[r2SCAN+rVV10] ordered Sr0.5Ca0.5Bi [P4/mmm, no. 123]: ε_2^inter(3 eV) = 7.4, ε_2^inter(5 eV) = 7.0
[DFT (r2SCAN)] ZrCu3Zn9 [C2/m]: ε_2^inter(0.5 eV) = 92, ε_2^inter(0.75 eV) = 62, ε_2^inter(1 eV) = 44, ε_2^inter(1.25 eV) = 32, ε_2^inter(1.5 eV) = 25, ε_2^inter(2 eV) = 15
[DFT (r2SCAN)] Pd6CuSb [C2/m, no. 12]: ε_2^inter(3 eV) = 10, ε_2^inter(5 eV) = 5.8
[DFT (r2SCAN)] NbFeIrAl [F-43m, no. 216]: ε_2^inter(0.5 eV) = 54, ε_2^inter(0.75 eV) = 30, ε_2^inter(1 eV) = 25, ε_2^inter(1.25 eV) = 26, ε_2^inter(1.5 eV) = 22, ε_2^inter(2 eV) = 22
[DFT (r2SCAN)] Fe2Rh [Cmcm]: ε_2^inter(0.5 eV) = 38, ε_2^inter(0.75 eV) = 28, ε_2^inter(1 eV) = 25, ε_2^inter(1.25 eV) = 24, ε_2^inter(1.5 eV) = 24, ε_2^inter(2 eV) = 23
[DFT (r2SCAN)] Ta4Ru5Rh [C2/m]: ε_2^inter(0.5 eV) = 38, ε_2^inter(0.75 eV) = 36, ε_2^inter(1 eV) = 33, ε_2^inter(1.25 eV) = 31, ε_2^inter(1.5 eV) = 31, ε_2^inter(2 eV) = 31
[DFT (r2SCAN)] ScMgAg2 [P4/mmm]: ε_2^inter(0.5 eV) = 62, ε_2^inter(0.75 eV) = 32, ε_2^inter(1 eV) = 16, ε_2^inter(1.25 eV) = 15, ε_2^inter(1.5 eV) = 12, ε_2^inter(2 eV) = 13
[DFT (r2SCAN)] Ti5WRh4 [P4/mmm, no. 123]: ε_2^inter(3 eV) = 18, ε_2^inter(5 eV) = 13
[DFT (r2SCAN)] Cr5Rh [Cmmm, no. 65]: ε_2^inter(3 eV) = 19, ε_2^inter(5 eV) = 13
[DFT (r2SCAN)] Ca3MgGa2 [P4/mmm, no. 123]: ε_2^inter(3 eV) = 6.0, ε_2^inter(5 eV) = 4.1
[DFT (r2SCAN)] Hf4PtGa3 [Pmm2]: ε_2^inter(0.5 eV) = 58, ε_2^inter(0.75 eV) = 47, ε_2^inter(1 eV) = 53, ε_2^inter(1.25 eV) = 34, ε_2^inter(1.5 eV) = 22, ε_2^inter(2 eV) = 17
[DFT (r2SCAN)] Rh3Tl2S2 [R-3m, no. 166]: ε_2^inter(0.5 eV) = 16, ε_2^inter(0.75 eV) = 16, ε_2^inter(1 eV) = 29, ε_2^inter(1.25 eV) = 37, ε_2^inter(1.5 eV) = 29, ε_2^inter(2 eV) = 13
[DFT (r2SCAN)] LaAu8Ga4 [I4/mmm]: ε_2^inter(3 eV) = 8.2, ε_2^inter(5 eV) = 6.2
[DFT (r2SCAN)] ZrNb2Ru [Immm, no. 71]: ε_2^inter(3 eV) = 23, ε_2^inter(5 eV) = 15
[DFT (r2SCAN)] SrRh2Zn2 [I4/mmm]: ε_2^inter(0.5 eV) = 25, ε_2^inter(0.75 eV) = 33, ε_2^inter(1 eV) = 32, ε_2^inter(1.25 eV) = 25, ε_2^inter(1.5 eV) = 23, ε_2^inter(2 eV) = 23
[DFT (r2SCAN)] Ca3Rh4Sn2 [C2/m, no. 12]: ε_2^inter(3 eV) = 11, ε_2^inter(5 eV) = 4.4